We ran PBEsol on MgCd3Zn2Te4S2 (#8) and found that its energy of mixing ΔE_mix (reference states: MgCd3Zn2S6 and MgCd3Zn2Te6, both in space group Cm) is 31.80 meV/atom and its hole effective mass mh* harmonically averaged over directions is 0.263 m_e. We ran HSE06 on MgCd3Zn2Te2S4 (#8) and found that its energy of mixing ΔE_mix (reference states: MgCd3Zn2S6 and MgCd3Zn2Te6, both in space group Cm) is 30.25 meV/atom.